First-principles data

Ga7P6Sb (space group R3m), neutral vacant Ga site (Va_Ga) (site 4 of 7), 42 atoms/cell / r²SCAN (remark: doubtful) / net spin moment of the cell 1 μB